V_O with 2 N substituted for 2 adjacent O near the amorphous SiO₂/amorphous InGaZnO₄ interface (model 2), distance from interface 1 into the amorphous InGaZnO₄: 3.2 Å
functional: TASK
remark: one site in one model; the glass itself may hold the carrier; involves a charge at which two N have bonded as N2 or its anion; the defect moves or rebonds away from this site; a nearby site is lower; a lower state of another sort isn't counted; includes a wider rearrangement of the stack; an unsure charge correction; the same calculation in HSE06 missed its lab check
(+6/0) charge transition level above the a-InGaZnO₄ VBM: 1.80 eV

HfO₂(1̄11) (monoclinic, fluorinated surface, 18.3 F/nm²), reaction Hf(acac)3* + F* + Hacac(g) → Hf(acac)4* + HF(g) at a top Hf atom (originally bonded to 6 F; already out on the surface, 6.3 Å from its lattice site), rebuilt surface structure, A_cell = 1.31 nm²
functional: ωB97M-V//r2SCAN+rVV10
remark: not checked against measurements; a state may be metastable; crowded by its periodic images; the surface has many rebuilt forms, and lower ones may exist; the surface is metastable, as it has a lower form
reaction energy ΔE for taking up the ligand: 0.48 eV

the aqueous reaction H14F2Si10 (SMILES F[Si]1(F)[SiH]2[SiH2][SiH]3[SiH2][SiH]([SiH2]2)[SiH2][SiH]1[SiH2]3) + S(O)2(OH)(OOH) → H14F2OSi10 (SMILES F[Si]1(F)O[SiH]2[SiH2][SiH]3[SiH2][SiH]([SiH2]2)[SiH2][SiH]1[SiH2]3) + H2SO4, undissociated molecules at 1 mol/L in pure water, no explicit solvent
functional: ωB97M-V/SMD//B3LYP-D4
remark: checked against only a few measurements
ΔG of reaction (25 °C): -541.2 kJ/mol
electronic energy of reaction: -547.1 kJ/mol

near-interfacial V_O in an amorphous ZrO₂/Al₂O₃ bilayer, both layers amorphous, distance to interface 1 = 5.2 Å, in a-Al₂O₃, Al coordination number 3
functional: HSE06
remark: one site in one model; a metastable level; this method missed its lab check
(+1/0) charge transition level above the a-ZrO₂ VBM: 2.37 eV
E_CBM(a-ZrO₂) − ε(+1/0): 2.69 eV
(+1/0) charge transition level above the a-Al₂O₃ VBM: 2.24 eV
E_CBM(a-Al₂O₃) − ε(+1/0): 3.20 eV

amorphous Ga-Zn oxide (Ga:Zn = 2:1), O atom (bonded to 1 Ga and 3 Zn; 3.39 Å from the defect) at an O vacancy (charge +2; the missing O was bonded to 2 Ga and 2 Zn; nearest metals Ga at 2.1 Å, Ga at 2.3 Å, Zn at 2.4 Å, Zn at 2.7 Å and Ga at 3.6 Å)
functional: LAK on r2SCAN geometries
remark: such values missed their lab check; a learned potential made the glass; the sign means little, as η is near 1
electric quadrupole coupling constant C_Q of the O-17 nucleus: -2.23 MHz

a-In–Ga–Zn–O with cation ratio In:Ga:Zn = 1:2:1, O atom (neighbours Zn at 1.93 Å (which has 4 O), Ga at 1.96 Å (4 O), In at 2.14 Å (5 O), In at 2.58 Å (6 O); 2.04 Å from the defect) at an O vacancy with one H 3.9 Å away (charge -1; as H on metal; the missing O was bonded to 1 In, 2 Ga and 1 Zn; the metals nearest to the vacant site are Ga at 1.8 Å, In at 2.0 Å, In at 2.2 Å, Zn at 2.5 Å and In at 3.2 Å)
functional: HSE06 ΔSCF on r2SCAN geometries
remark: not checked against measurements; a learned potential made the glass; the structure isn't a minimum in HSE06; metals trap two of the electrons, and in HSE06 such forms are almost never as stable as charge +1; without the cell's charged background, about 0.2 eV higher per unit of positive charge
O 1s core-level binding energy shift relative to the O average in the defect-free film: -1.02 eV

substitutional N on an O site with added H near the amorphous Al₂O₃/amorphous In₃GaZn₂O₈ interface, distance from interface 1 into the amorphous In₃GaZn₂O₈: 0.1 Å
functional: HSE06
remark: one site in one model; the glass itself may hold the carrier; the passivant doesn't stay bonded at the defect; includes a wider rearrangement of the stack; its depth differs with its charge; this method missed its lab check
(+5/0) charge transition level above the a-In₃GaZn₂O₈ VBM: 1.80 eV

amorphous In-Zn oxide (In:Zn = 1:5), Zn atom (with a share of the trapped electrons; neighbours O at 1.98 and 1.99 Å; nearest metal Zn at 2.36 Å; 1.65 Å from the defect) at an O vacancy (charge 0; the missing O was bonded to 1 In and 3 Zn; nearest metals Zn at 1.6 Å, Zn at 2.1 Å, Zn at 2.3 Å, In at 2.6 Å and Zn at 3.3 Å)
functional: HSE06 on r2SCAN geometries
remark: such values missed their lab check; a learned potential made the glass
⁶⁷Zn quadrupolar coupling constant C_Q: 40.8 MHz
quadrupolar asymmetry parameter η_Q: 0.71

interstitial H near the interface of Si3N4 on GaN(1-100), 0.0 Å into the GaN from interface 2, bonded to 1 N at charge +1, bonded to 1 Si at charge -1
functional: HSE06
remark: one site in one model; the defect moves or rebonds away from this site; the H stays a proton, with its electrons on the stack's own atoms
net spin moment of the cell at charge 0: 1 μB
d(H–N), shortest bond of the H atom, q = 0: 1.024 Å
atomic charge of H in the intrinsic atomic orbital basis, charge state 0: 0.29 e
highest Hirshfeld atomic spin density, on Ga, q = 0: 0.40 μB

five-coordinate site of ScF₃(100), reaction Sc(THF)2* + 3 F* → Sc vacancy + ScF3(THF)2(g) at a top Sc atom (originally bonded to 5 F), simulation cell with a 1.62 nm² cross-section parallel to the surface
functional: r2SCAN+rVV10
remark: not checked against measurements; a state may be metastable; includes a rearrangement of the surface; the vacancy's form may be peculiar to r2SCAN+rVV10
ΔE_des of the etch product: 4.83 eV

the reaction cyclo[CH(SiH3)CHCHCHCH]* → cyclo[CH(SiH2)CHCHCHCH]* + H* on Mo/Si-terminated tetragonal MoSi2(110)
functional: RPBE//rev-vdW-DF2
remark: an earlier saddle may be higher
barrier height from the adsorbed reactant to the transition state: 0.09 eV
apparent activation energy relative to the gas-phase reactant: -0.65 eV

first transition state in the aqueous cleavage of the Si-O bond of Si(CH2CH2CF3)(CH3)2-OSiH3 (a cluster model of a silylated oxide or low-k film) by HF, 3 further explicit waters, etchant at 1 mol/L, associative path; at this point: Si-F forms and 2 H transfers
functional: B3LYP-D4/C-PCM
Si-O bond distance (bond to the leaving group): 1.824 Å
imaginary frequency magnitude: 336 cm⁻¹
Si-F distance (forming bond): 1.996 Å
bond angle between the attacking and departing groups: 171 °

ordinary Si-Si bond with an additional nitrogen atom close to the interface between SiO₂ and Si₀.₅Ge₀.₅(001) coherently strained to Si, distance from interface 1 into the Si₀.₅Ge₀.₅: 1.6 Å
functional: HSE06
remark: one site in one model; a metastable level; its rebonding leaves an atom further out short of a bond; this method missed its lab check
defect transition level (0/-1) above E_V of Si₀.₅Ge₀.₅: 0.21 eV

amorphous In-Ga-Zn oxide (In:Ga:Zn = 1:1:2), O atom (neighbours Zn at 1.87 Å (which has 3 O), Zn at 1.96 Å (4 O), Zn at 1.97 Å (5 O), In at 2.26 Å (5 O); 2.96 Å from the defect) at an O vacancy (charge +2; the missing O was bonded to 1 Ga and 2 Zn; nearest metals Zn at 2.4 Å, Zn at 2.5 Å, Ga at 3.0 Å, Zn at 3.1 Å and Ga at 3.3 Å), 1 eV broadening, energy scale calibrated to ZnO's measured peak
functional: r2SCAN with a full core hole
remark: such values missed their lab check; a learned potential made the glass
oxygen K-edge XAS onset (0.25 Mb cross-section threshold): 531.76 eV
O K-edge absorption centroid position in the 528–548 eV window: 538.87 eV
O K-edge XANES peak energy (peak 1 of 3): 535.0 eV
O K-edge absorption peak energy (2nd of 3 peaks): 539.9 eV
O K-edge XANES peak position (peak 3 of 3): 544.2 eV

amorphous In₂O₃, In atom (bonded to 5 O at 2.03 to 2.31 Å), defect-free quenched configuration #6
functional: LAK on r2SCAN geometries
remark: such values missed their lab check, which had only other elements; a learned potential made the glass; the sign means little, as η is near 1
¹¹⁵In quadrupolar coupling constant C_Q: -161 MHz

one niobium atom on an unsupported 1T-SnS₂ monolayer with two sulfur vacancies, one on each side, at the closest possible distance
functional: r2SCAN+rVV10
remark: not checked against measurements; a trap on the path costs more to leave
ΔE‡ for passage through the sheet, relative to the landing site: 1.64 eV

hexagonal gallium nitride, defect pair of Ga-site Li and Ga-site Fe, charge -2, spin 5/2, about Cs symmetry, nucleus: Ga with 4 N at 1.93 to 1.96 Å, 3.21 Å from the atom with the most spin, mean of 2 alike
functional: HSE06
remark: the isotropic part lacks core polarization
isotropic hyperfine parameter a(⁶⁹Ga): 7.39 MHz
⁶⁹Ga anisotropic hyperfine parameter b (A∥ = a + 2b): 0.84 MHz

Si(110), with one H on each top Si atom, etch step (*Si)SiCl3 → *SiCl + SiCl2(g) (SiCl2 leaving; once the site has reacted with 2 HCl), 1.25 nm² cell
functional: HSE06-D3(BJ)//r2SCAN+rVV10
remark: r2SCAN+rVV10 missed its lab check on desorption; may include the relief of strain in an etched pit; other bonds change too
desorption energy of the gas-phase product: 0.52 eV

the aqueous cleavage of the W-O bond of WO2(OH)-OWO2OH (a cluster model of WO3) by HF, 1 further explicit water, etchant at 1 mol/L, a path on which the metal first binds the new group
functional: ωB97M-V/SMD//B3LYP-D4
remark: this method missed its lab check; the vibrations don't confirm a saddle; the metal has fewer neighbors than in many solids, so may react far more easily than its film; the metal may hold too few waters; ωB97M-V's barriers on metals are below measured ones; forms with a further bridge, which can be much lower, were left out
ΔG‡ at 25 °C (maximum rise in G from the reactants or any prior minimum): 50.0 kJ/mol
log10 of the pseudo-first-order Eyring rate constant per bond in s⁻¹ at 25 °C and 1 mol/L etchant: 4.0

zinc-blende ZnTe, Zn-site Si, neutral charge state, relaxed off-site Si, interstitial-vacancy-like configuration
functional: HSE06 (partly with r2SCAN force constants) + T-matrix and Boltzmann transport
remark: the same calculation in r2SCAN missed its lab check
critical defect concentration for a 10% drop in κ_L at 300 K: 9.5e+18 cm^-3
critical defect concentration for a 50% drop in κ_L at 300 K: 1.3e+20 cm^-3

bismuth cluster (n = 2) on a bare RuAl(110) substrate, lowest-energy flat-lying configuration
functional: PBEsol
r_min(Bi-Bi) within the cluster: 3.47 Å
min. distance to a surface ruthenium atom: 2.69 Å
cluster charge by Bader (QTAIM) partitioning: 0.11 e
Σm_Hirshfeld over the cluster atoms (spin only): 0.0 μB
E_adh, frozen free-cluster reference (positive = bound): 7.12 eV

Ru(0001) (clean), band of the Mo-O stretch of O bonded to Mo (one mode per cell) at the reacting site after the step MoO2Cl* → MoO2* + Cl* (earlier: MoO2Cl2 dissociates at its bond to Cl), cell covering 1.0 square nanometres
functional: rev-vdW-DF2
remark: such values missed their lab check in r2SCAN+rVV10; the product may have lower forms
harmonic frequency: 935 cm⁻¹

the aqueous cleavage of the Si-N bond of Si(NH2)3-NH2 (a cluster model of silicon nitride) by H3PO4, no further explicit waters, etchant at 1 mol/L, associative path
functional: PBE0-D3(BJ)/SMD//B3LYP-D4
remark: this method missed its lab check; the change with temperature is unreliable; ωB97M-V's Si-N barriers are far below those from measured etch rates
log10 of the pseudo-first-order Eyring rate constant per bond in s⁻¹ at 80 °C and 1 mol/L etchant: 7.5
log10 of the pseudo-first-order Eyring rate constant per bond in s⁻¹ at 160 °C and 1 mol/L etchant: 9.0

amorphous Nb2O5, one triplet O2 molecule, at one cell's lowest site, centred 1.17 Å from the nearest atom of the undisturbed glass, closest contact O to O 2.67 Å
functional: r2SCAN+rVV10
remark: not checked against measurements; a learned potential made the glass; bonds of the glass change; the search can miss sites where the gas takes an electron or reacts; counted from a lower form of the glass
incorporation energy E_inc (free-gas reference, negative means bound): -0.12 eV
ΔZPE of dissolution: 0.04 eV